Formula, Symmetry, Case, Method, Remark, Result
HCOOH/Rh(211), -, -, r2SCAN+rVV10//rev-vdW-DF2, the same calculation in rev-vdW-DF2 missed its lab check; the slab's lower magnetic state isn't used, "adsorbate binding energy (negative = attractive) -1.19 eV; E_form (ref. H2O(g), CH4(g), H2(g)) 1.06 eV"
hexagonal LuCd2, #191, -, RPBE + Boltzmann transport, the same calculation in r2SCAN missed its lab check; the phonons aren't converged; the lattice has imaginary phonons at 295 K in one or more functionals, "ρ_a(673 K), phonon-limited 41.7 μΩ·cm; electron-phonon resistivity at 673 K along [001] 32.8 μΩ·cm; directionally averaged electron-phonon resistivity at 673 K 38.2 μΩ·cm"
single Cu adatom on a 1-ML pseudomorphic Nb overlayer on W(110), -, -, r2SCAN+rVV10, not checked against measurements; the added element's arrangement is assumed, E_a for hopping along the fast-diffusion direction 0.247 eV
"C2H6* dissociation to C2H5* + H* on Si-terminated RhSi(011), a MnP-type structure indexed with b < a < c", -, -, RPBE//rev-vdW-DF2, -, "apparent activation barrier, referenced to the gas-phase reactant 1.50 eV"
"wz-AlN containing Mg and Hf at overall cation-site fractions of 12.5% and 12.5%, with both dopants limited to every other (0001) cation layer", -, unstrained single-domain Al36Mg6Hf6N48 supercell, LDA, not checked against measurements, C11 324 GPa; C12 138 GPa; C13 123 GPa; C33 276 GPa; C44 94 GPa
"SiO2 (amorphous, OH surface density 4.1/nm²)", -, "etch step (*O)3SiF + Cl2(g) → (*O)2SiClF + *OCl (Cl2 breaking the Si-O back bond), at the Si atom initially bonded to one F (1.58 Å) and three O (1.60, 1.61, 1.63 Å), 1.63 Å bond cleaved, 1.45 nm² surface cell", r2SCAN+rVV10, "this method missed its lab check on barriers; a lower path may exist; one patch of a glass that a learned potential made; one site of one small amorphous model; the reference surface relaxed to a lower form; the surface is metastable, as it has a lower form", "E(TS) − E(adsorbed reactants) 3.23 eV; ΔE‡ measured from the separated reactants 2.79 eV; reverse activation energy 2.17 eV; E_a,overall (largest value of later-state energy minus earlier-state energy) 3.23 eV"
the aqueous cleavage of the Si-O bond of SiF2-O in the ring SiF2O(SiH2O) (a cluster model of strained SiO2) by water, -, "3 further explicit waters, in pure water, associative path", DLPNO-CCSD(T)/CBS//B3LYP-D4 plus ωB97M-V/SMD solvation, this method missed its lab check, "reactant-complex free energy at 25 °C, referenced to the free reactants 27.4 kJ mol⁻¹; relative Gibbs energy of intermediate 1 (adduct, 25 °C, separated reactants = 0) -24.3 kJ mol⁻¹; relative Gibbs energy of the adduct INT2 (25 °C, separated reactants as zero) -30.5 kJ mol⁻¹; relative Gibbs energy of the post-reaction complex (25 °C, separated reactants as zero) -110.2 kJ mol⁻¹"
Si(111) with one H on each top Si atom, -, "etch step I(g) → I (on the site's own Ge), with the surface's Ge-I parted (the first reaction of I• near the Ge-Si back bond of (*Si)GeI3), 1.15 nm² supercell", HSE06-D3(BJ)//r2SCAN+rVV10 with a CCSD(T) cluster correction, this method missed its lab check on barriers; a barrierless path may exist; another bond may react more easily; its electronic state is in doubt; semilocal DFT tends to lower or remove radicals' barriers, forward activation barrier starting from the adsorbed reactant 1.27 eV; reverse activation energy 1.31 eV